Simulation summary

compound	theory	minimum Rh-Rh distance [Å]
the Σ5 (740)/(810)[001] asymmetric tilt grain boundary in fcc Rh	r²SCAN	2.38